Computed values

[r2SCAN ΔSCF on r2SCAN+rVV10 geometries] clean (-111)-oriented monoclinic HfO2 surface, surface Hf atom (bonded to 6 O, and to C of the adsorbate; 1.3 Å below the adsorbate-free surface's top heavy atom; one of 3 alike) beside intact adsorbed MgCp2, surface concentration Γ = 0.76 nm⁻² (remark: its lab check passed, but had no case like this; partly dissociated, with a bond stretched by over 18%; its calibration, in a metal, may not carry over; less sure for a transition metal in a compound): Hf 4f7/2 BE (vs. E_vac of the adsorbate-free surface, one-point calibration to experiment) = 21.66 eV